Calculated properties

According to revTPSS, Ni3Al2Bi (P-6m2) has a DOS within ~0.2 eV of EF of 0.419 states/eV per atom.
At the HSE06 level, C2HfSi (P6_3mc) (under 2.5 GPa pressure) shows a calculated lowest direct band-gap energy E_dir of 1.807 eV.
At the PBEsol level, WTi2S5Te (P3m1) (on the lattice of WMo2S5Te) shows a magnetization M of 0.05 μB/atom.
At the PBEsol level, SrCd2Ga2 (I4/mmm) shows a calculated VBM–CBM gap of 0.00 eV.
At the PBEsol level, Ba4PoTe3 (Pm-3m) shows a calculated VBM–CBM gap of 1.41 eV.
According to TPSS, Cs2MgPbTe4 (I-42m) has a heat of formation of -0.73 eV per atom.
At the SevenNet-0 (machine-learned potential) level, LaN (I-43m) shows a heat of formation of -1.22 eV per atom. Measurements on LaN (Fm-3m) find a formation enthalpy of -301.7 kJ/mol (298 K).
According to HISS+SOC, rocksalt GaTe has a calculated VBM–CBM gap of 0.00 eV. In experiments on GaTe (layered, C2/m), the band gap is 1.8 eV (0 K).
At the r2SCAN level, CdFeRhSc (I-4m2) (remark: doubtful: it relaxed to a cell whose proportions differ from the given one's by over 8%) shows an average volume per atom of 16.5 Å3/atom.
At the r²SCAN+SOC level, InPt3 (Cmmm) shows a heat of formation of -0.31 eV per atom.
According to PET-OMat-S (machine-learned potential), MgPt2Zn3 (P6/mmm) has an average volume per atom of 16.7 Å3/atom.
At the Stillinger-Weber (force field) level, Cd3Se4Zn (I-42m) (remark: without LO-TO splitting) shows a highest phonon wavenumber at q = 0 (without LO–TO splitting) of 301 cm^-1.
At the r2SCAN level, Mn2S4Sn (Cmmm) (+2.25% shear deformation between [010] and [100]) (remark: without LO-TO splitting) shows a highest phonon wavenumber at q = 0 (without LO–TO splitting) of 307 cm^-1.
According to PBEsol, AlInPSb (Pmm2) (remark: without LO-TO splitting) has a highest phonon wavenumber at q = 0 (without LO–TO splitting) of 376 cm^-1.
According to HSE06, NiPt2Zn (Cmmm) has a heat of formation of -0.37 eV per atom.
According to HSE06, FeHfNiSi2 (I-4m2) (under uniaxial strain of -0.8% in the [001] direction) (remark: without LO-TO splitting) has a highest phonon wavenumber at q = 0 (without LO–TO splitting) of 546 cm^-1.